First-principles data

r²SCAN gives YPd5Si in #123 a bare conduction-electron plasma energy Ep of 3.88 eV, a minimum unscreened plasma energy over polarizations of 3.45 eV, an interband transition threshold of 0.45 eV, a total solar absorptance of an opaque surface of 47 %, a daylight transmittance of a 10 nm film of 17 % and a width of the hyperbolic region of 0.00 eV.